Compound  Space group  Case  Functional  Remark  Result
half-Heusler TiNiGe  F-43m, #216  -  LDA  -  hole mass (harmonic mean over directions) 0.884 m_e; shear modulus (Hill average) 96.20 GPa; Young's modulus (Hill average) 243.8 GPa; elastic constant C11 286.7 GPa; elastic constant C12 118.7 GPa
Na5BrI4  I4/mmm, #139  -  PBEsol+D3(BJ)  -  hole mass (harmonic mean over directions) 0.833 m_e
SnGe2N4  Imma  -  LDA  -  hole mass (harmonic mean over directions) 0.705 m_e
Cd3BeSeTe3  Pmm2  -  PBEsol+D3  -  hole mass (harmonic mean over directions) 0.187 m_e
TaNb2Se6H3  Cm, #8  -  LDA  -  hole mass (harmonic mean over directions) 1.048 m_e
InGaSTe2  Cc, #9  -  TASK  -  hole mass (harmonic mean over directions) 0.486 m_e
KGeP  P63mc, #186  -  GGA-PBEsol  -  hole mass (harmonic mean over directions) 0.326 m_e; shear modulus (Hill average) 26.47 GPa; Young's modulus (Hill average) 65.03 GPa; elastic constant C11 85.43 GPa; elastic constant C12 25.28 GPa
CdZnSi2P4  I-4  -  AM05  -  hole mass (harmonic mean over directions) 0.339 m_e
CsRbCaThSe4  P2/m, #10  -  TASK  doubtful  hole mass (harmonic mean over directions) 1.477 m_e
K2AgIrH6  P-3m1  -  GGA-PBEsol  doubtful  hole mass (harmonic mean over directions) 1.892 m_e
MgCd3Zn2Se6  P3m1, #156  -  r²SCAN  -  hole mass (harmonic mean over directions) 0.387 m_e
Ba2AuP  Fm-3m, #225  -  GGA-PBEsol  -  hole mass (harmonic mean over directions) 0.214 m_e; shear modulus (Hill average) 24.99 GPa; Young's modulus (Hill average) 62.99 GPa; elastic constant C11 84.54 GPa; elastic constant C12 23.43 GPa
Cu2CrInO4  C2/m, #12  -  r²SCAN  not the ground state; doubtful  hole mass (harmonic mean over directions) 1.958 m_e
Mg2GeO4  Imma  -  GGA-PBEsol  doubtful  hole mass (harmonic mean over directions) 3.120 m_e
Pb3ZnSn2S6  C2/m, #12  -  GGA-PBEsol  -  hole mass (harmonic mean over directions) 0.138 m_e; shear modulus (Hill average) 21.30 GPa; Young's modulus (Hill average) 55.09 GPa; Poisson's ratio (Hill average) 0.293; longitudinal speed of sound in a polycrystal 3.328 km/s
BaCdF4  Cmcm, #63  -  r²SCAN  doubtful  hole mass (harmonic mean over directions) 2.444 m_e
HgAl2SeTe3  P1  -  vdW-DF-cx  -  hole mass (harmonic mean over directions) 0.282 m_e
Mg4GeS2O3  Cm, #8  -  LAK  doubtful  hole mass (harmonic mean over directions) 1.005 m_e
Mg4HgO5  I4/m  -  mTASK  doubtful  hole mass (harmonic mean over directions) 1.806 m_e
BaZrWO6  P312, #149  -  r²SCAN  -  hole mass (harmonic mean over directions) 1.171 m_e
K2PbSSe  P21/m  -  GGA-PBEsol  -  hole mass (harmonic mean over directions) 0.779 m_e; shear modulus (Hill average) 6.78 GPa; Young's modulus (Hill average) 17.70 GPa; Poisson's ratio (Hill average) 0.305; longitudinal speed of sound in a polycrystal 2.550 km/s; transverse speed of sound in a polycrystal 1.351 km/s
AgAuCdSiS4  I-4, #82  -  HISS  -  hole mass (harmonic mean over directions) 0.889 m_e; highest zone-centre vibration of the computed cell 523.5 cm⁻¹
AsSO3F  P21/m, #11  -  GGA-PBEsol  -  hole mass (harmonic mean over directions) 1.611 m_e
Lu2Ti2O7  C2/m  -  GGA-PBEsol  -  hole mass (harmonic mean over directions) 1.288 m_e; shear modulus (Hill average) 42.79 GPa; Young's modulus (Hill average) 116.1 GPa; Poisson's ratio (Hill average) 0.357; longitudinal speed of sound in a polycrystal 5.664 km/s; transverse speed of sound in a polycrystal 2.672 km/s
α-Li2O  -  +4.5% strain along [111], no Poisson relaxation  r²SCAN  -  hole mass (harmonic mean over directions) 1.444 m_e
Al4PAs3  Pmm2, #25  -  GGA-PBEsol  doubtful  hole mass (harmonic mean over directions) 0.279 m_e
RbInO2  R-3m, #166  -  GGA-PBEsol  doubtful  hole mass (harmonic mean over directions) 1.291 m_e
Ca2AuN  R-3m  -  r²SCAN  doubtful: two programs disagree under PBEsol  hole mass (harmonic mean over directions) 2.361 m_e
ScInCl4Br2  C2  -  MS0  doubtful  hole mass (harmonic mean over directions) 2.038 m_e
Sn2Ge4Se2Te3S  Cm, #8  -  HSE  -  hole mass (harmonic mean over directions) 0.157 m_e
Bi3SbS4F4  Pm  -  r²SCAN+D3(BJ)  doubtful  hole mass (harmonic mean over directions) 1.493 m_e
NaScS2  P-3m1, #164  -  OFR2  -  hole mass (harmonic mean over directions) 0.502 m_e